CsSmCdTe₃ in Cmcm | DFT-HSE06 (remark: 4f levels left out) | calculated least direct gap: 2.23 eV | calculated band gap with spin-orbit coupling: 1.92 eV
SiTe in R3m | r2SCAN+rVV10 | bulk modulus: 42 GPa
Mn₂FeIr in F-43m | the study of a magnetic slab (r2SCAN) | rise of the most magnetic element's moment at the face: 0.33 μB
(111) TiRe surface in Pm-3m | DFT-r2SCAN | surface energy: 3.07 J/m2